First-principles data

Hf2PdAu3 (space group P4mm), (110) surface, 9.9 Å film by r2SCAN+rVV10+SOC (remark: doubtful: it includes the strain energy of another functional's geometry) => surface energy 1.81 J/m²
AgSb$_{3}$ (silver antimonide) (space group R$\bar{3}$m, #166) by rMS-RPBEl (remark: doubtful: it includes the strain energy of another functional's geometry) => formation energy 0.06 eV per atom
Hf-Zr-Al compound Hf$_{12}$ZrAl$_{3}$ (space group P4/mmm, #123), neutral antisite Zr on the Al sublattice (site 2 of 2), periodic cell with 32 atoms by DFT-r2SCAN => mean outward shift of the defect site's first shell of neighbours 0.035 Å, largest shift of a host atom 0.082 Å
Ba$_{2}$Ga$_{3}$Al$_{4}$Ge (barium gallium aluminum germanide) (space group P$\bar{4}$m2, #115) by r2SCAN+rVV10 => density of states within about 0.4 eV of the Fermi level 0.238 states/eV per atom
Ca$_{2}$AlGeAs (space group P2$_{1}$/m, #11) by DFT-r2SCAN => volume 24.6 Å³ per atom
calcium diantimonide (space group Fddd, #70), As incorporated on the Sb sublattice (next to 4 Ca and 8 Sb), substitution level 1/16 by DFT-r2SCAN (remark: doubtful) => density of states within about 0.4 eV of the Fermi level 0.281 states/eV per atom
Mo$_{2}$SSe$_{2}$Te (space group Cm, #8), 2D slab, 2-layer by r2SCAN+D3(BJ) (remark: doubtful) => electron affinity 4.16 eV
HfTaGe (hafnium tantalum germanide) (space group I4/mmm, #139), (001)-oriented surface, thickness t = 14.6 Å by WC (remark: doubtful: it includes the strain energy of another functional's geometry) => surface energy 1.89 J/m²
CuIn$_{2}$AsSe$_{2}$(100) surface (space group I$\bar{4}$m2, #119), thickness t = 6.3 Å by AM05 (remark: doubtful: it includes the strain energy of another functional's geometry) => surface energy 0.49 J/m²
MgPd5Te (space group P4/mmm) by DFT-PBEsol => density of states within about 0.4 eV of the Fermi level 0.287 states/eV per atom
MgZnO$_{2}$ (magnesium zinc oxide) (space group P6$_{3}$mc, #186), neutral O-site vacancy (next to 1 Mg and 3 Zn), 32 atoms per supercell, pure elements as reference by DFT-r2SCAN => formation energy 4.75 eV
Ti$_{2}$ZrNi$_{4}$Si$_{4}$ (titanium zirconium nickel silicide) (space group Immm, #71) by DFT-r2SCAN => formation energy -0.86 eV per atom